We ran TASK on Rb2CuAuC4 in Pmmm (at 1 GPa) and found that its calculated smallest direct gap is 2.458 eV. When Li2ClBr in P-4m2 (at 2 GPa) is calculated with HSE06 hybrid DFT, the calculated smallest direct gap is 6.513 eV. We ran GGA-PBEsol on Ca3Cd2Cu2As4 in P-3m1 (-0.75% biaxial strain in the (11-20) plane) and found that its calculated smallest direct gap is 0.269 eV. We ran rSCAN on CuAlTe2 in P-4m2 and found that its calculated smallest direct gap is 1.116 eV. Experimentally, CuAlTe2 (I-42d) has a band gap of 2.06 eV. When MgSnP2 in I-42d is calculated with HSE03, the calculated smallest direct gap is 1.934 eV. When GeSi₂ in No. 141 (uniaxial [100] strain of -2%) is calculated with HSE06 hybrid DFT, the calculated smallest direct gap is 1.003 eV. We ran WC on Ca6Se3TeS2 in C2/m and found that its calculated smallest direct gap is 1.863 eV. When Zn₂Hg₂BeS₅ in No. 160 is calculated with HSE06 hybrid DFT, the calculated smallest direct gap is 1.737 eV. We ran RS-DDH on ordered AlP₀.₅As₀.₅ in No. 160 (biaxially strained by +2.25% in the (0001) plane, cell otherwise fixed) and found that its calculated smallest direct gap is 2.606 eV. We ran HISS on ordered Ga₂S₂Te₀.₅Se₀.₅ in No. 44 and found that its calculated smallest direct gap is 3.442 eV. We ran HISS on Al₃BN₂P₂ in No. 115 and found that its calculated smallest direct gap is 1.534 eV, its shear modulus (Hill average) is 110.7 GPa, its Young's modulus (Hill average) is 272.0 GPa, its elastic constant C11 is 340.2 GPa, its elastic constant C12 is 44.78 GPa and its elastic constant C13 is 123.5 GPa. When AuK₂F in No. 166 (with the lattice vectors of Rb₂AuF) is calculated with WC, the calculated smallest direct gap is 2.546 eV.